| Compound | System | Theory | Remark | Result |
|---|---|---|---|---|
| bare amorphous InGaZnO4 | surface Zn atom (bonded to 3 O, and to N of the adsorbate; 1.6 Å below the adsorbate-free surface's top heavy atom) beside reacted trisilylamine (split into H8NSi3 (on O and Zn) and H (on Ga)), coverage 0.86 per nm² | HSE06 ΔSCF on r²SCAN+rVV10 geometries | its lab check passed, but had no case like this; one small patch, and a learned potential made the glass; other products may be lower | Zn 2p3/2 chemical shift referenced to the substrate's own Zn 2p3/2 line 0.29 eV |
| hydroxylated (0001) surface of wurtzite ZnO with 5.6 bridging OH groups per nm² | surface Zn atom (bonded to 3 O, and to O of the adsorbate; 1.4 Å below the adsorbate-free surface's top heavy atom; one of 2 alike) beside reacted acetylacetone (enol) (split into C5H7O2 (on Zn) and H (on O)), at a coverage of 0.92/nm² | r²SCAN ΔSCF on r²SCAN+rVV10 geometries | the slab has an unscreened polarization field; the slab's own field lowers the top's lines by roughly 0.2 eV against the substrate's; other products may be lower | Zn 2p3/2 chemical shift referenced to the substrate's own Zn 2p3/2 line 0.16 eV; ΔBE_initial(Zn 2p3/2) vs. substrate peak 0.07 eV |